Q: What does LDA give for TiV (space group Cmmm)?
A: The density of states within about 0.2 eV of the Fermi level is 2.082 states/eV per atom and the mean Fermi velocity is 2.968 10⁵ m/s.

Q: What does Stillinger-Weber (force field) give for CdHg3STe3 (space group Pmm2) (+1.5% uniaxial strain along [100]) (remark: without LO-TO splitting)?
A: The highest zone-center phonon frequency is 324 cm⁻¹.

Q: What does PET-MAD-S 1.6 (machine-learned potential) give for PbSi3C4 (space group Cm, #8)?
A: The bulk modulus is 177 GPa.

Task: estimate the PBE+U result for rubidium vanadium oxide (RbV4O10) (space group C2/m, #12).
Answer: largest spin moment on one atom 0.510 μB

Task: estimate the PBE0@PBE result for silver sodium chloride (AgNa4Cl5) (space group Immm, #71) (biaxially strained by -4.5% in the (001) plane).
Answer: computed band gap 4.91 eV

Q: What does PBEsol give for SiO2 (space group I41/amd, #141)?
A: The lattice constant a is 3.501 Å, the lattice constant c is 8.471 Å, the density is 3.844 g/cm³, the mean distance to the nearest neighbour is 1.766 Å and the shortest distance from Si to another atom is 1.766 Å.
In the lab, SiO2 (phase not stated) shows a density of 2.65 g/cm³ (crystalline).

Task: estimate the WC result for GeSiO4 (space group Cmmm, #65) (biaxially strained by +1.5% in the (001) plane).
Answer: volume 8.9 Å³ per atom

Q: What does PET-OMat-S (machine-learned potential) give for hafnium cobalt nickel phosphide (Hf3CoNi2P3) (space group Amm2, #38)?
A: The lowest optical phonon at the zone centre (negative if imaginary) is 100.1 cm⁻¹.

Q: What does PBEsol give for Li4SiO4 (space group Cmcm)?
A: The bulk modulus is 95 GPa.

Q: What does Vashishta (force field) give for WZ InP?
A: The lowest optical phonon at the zone centre (negative if imaginary) is 78.57 cm⁻¹.

Task: estimate the PBE result for a sheet of Al5Ga3Te4Se4 (+0.8% biaxial strain in its plane) (remark: doubtful).
Answer: electron affinity 3.79 eV

Q: What does LDA (VWN) give for cubic perovskite KSnI3 (space group Pm-3m)?
A: The computed band gap is 0.31 eV.